First-principles data

Calculations on Be_i at the interstitial-type Frank partial in silicon (space group Fd-3m) (Burgers vector 1/3⟨111⟩, line along ⟨110⟩, fault plane (111), core structure: 5/7 ring, with every atom fourfold, one defect per 15.4 Å of line) with r2SCAN (remark: this method missed its lab check) yield a segregation energy from the bulk (charge state +1) to the dislocation core (charge state 0), Fermi level at mid-gap, sign chosen so that positive means attraction of 1.20 eV, an E_b to the dislocation (q = +2, E_b > 0 attractive) of 0.88 eV, an E_b to the dislocation (q = +1, E_b > 0 attractive) of 0.85 eV and an E_b to the dislocation (q = 0, E_b > 0 attractive) of 1.37 eV. Calculations on Na_i at the mixed-type threading dislocation (b = a+c) in gallium(III) nitride (space group P6_3mc) (b = 1/3⟨11-23⟩, line direction [0001], slip plane (1-100), lowest-energy core found, one defect every 10.4 Å along the line) with HSE06 on r2SCAN geometries (remark: the same calculation in r2SCAN missed its lab check in Si; the core shifts or is rebuilt, so it depends on the defects' spacing; may not be converged with the cell's size; the clean core glided as it trapped holes) yield an E_b to the dislocation (E_b > 0 attractive), E_F − E_VBM = 1 eV of 3.05 eV and an E_b to the dislocation (E_b > 0 attractive), E_F − E_VBM = 2.79 eV of 4.79 eV. Calculations on tin on the gallium sublattice at the Ga core of an undissociated 60° perfect dislocation in gallium(III) arsenide (space group F-43m) (Burgers vector 1/2⟨110⟩, line along ⟨110⟩, glide plane (111), core structure: glide set, with a 5/7 ring and a single period, one defect per 16.0 Å of line) with HSE06 on r2SCAN geometries (remark: the same calculation in r2SCAN missed its lab check in Si; includes the potential of a charged line, which depends on the cell) yield an E_b to the dislocation (E_b > 0 attractive), E_F − E_VBM = 0.17 eV of 0.11 eV and an E_b to the dislocation (E_b > 0 attractive), E_F − E_VBM = 1.08 eV of 1.14 eV. Calculations on F_i at the core of the undissociated screw dislocation in silicon carbide (space group F-43m) (Burgers vector 1/2⟨110⟩, line along ⟨110⟩, core structure: glide set, reconstructed with a double period, one defect per 12.3 Å of line) with r2SCAN (remark: this method missed its lab check in Si) yield an E_b to the dislocation (q = +1, E_b > 0 attractive) of 6.20 eV. With r2SCAN, we obtain for a vacancy on the In sublattice at the P core of the perfect 60° dislocation in indium(III) phosphide (space group F-43m) (Burgers vector 1/2⟨110⟩, line along ⟨110⟩, glide plane (111), core structure: glide set, with a 5/7 ring and a single period, one defect per 16.7 Å of line) (remark: this method missed its lab check in Si; the core shifts or is rebuilt, so it depends on the defects' spacing; a neighbour fills the vacancy at the core or in the bulk) an E_b to the dislocation (q = 0, E_b > 0 attractive) of 2.02 eV. With HSE06 on r2SCAN geometries, we obtain for interstitial N at the threading mixed (a+c) dislocation in AlN (space group P63mc) (Burgers vector 1/3⟨11-23⟩, line along [0001], glide plane (1-100), lowest core structure found, one defect per 10.0 Å of line) (remark: the same calculation in r2SCAN missed its lab check in Si; the core shifts or is rebuilt, so it depends on the defects' spacing; may not be converged with the cell's size) an E_b to the dislocation (q = -1, E_b > 0 attractive) of 4.73 eV, an E_b to the dislocation (q = +1, E_b > 0 attractive) of 3.62 eV, an E_b to the dislocation (q = 0, E_b > 0 attractive) of 4.07 eV and an E_b to the dislocation (q = -3, E_b > 0 attractive) of 6.91 eV. Calculations on Si on Al's site at the Al core of the 90° Shockley partial in AlAs (space group F-43m) (Burgers vector 1/6⟨112⟩, line along ⟨110⟩, glide plane (111), core structure: glide set, with the double-period reconstruction, one defect per 16.1 Å of line) with dielectric-dependent r2SCAN hybrid on r2SCAN geometries (remark: the same calculation in r2SCAN missed its lab check in Si; includes the potential of a charged line, which depends on the cell) yield an E_b to the dislocation (q = +1, E_b > 0 attractive) of 1.23 eV. Calculations on silicon on the antimony sublattice at the Ga-core 30° Shockley partial dislocation in gallium antimonide (space group F-43m) (Burgers vector 1/6⟨112⟩, line along ⟨110⟩, glide plane (111), core structure: glide set, with its core atoms paired along the line, one defect per 17.3 Å of line) with dielectric-dependent r2SCAN hybrid on r2SCAN geometries (remark: the same calculation in r2SCAN missed its lab check in Si; only the best place tried, as it's hardly bound or is repelled; includes the potential of a charged line, which depends on the cell; an electronic state is unsure) yield an E_b to the dislocation (q = -1, E_b > 0 attractive) of -0.01 eV.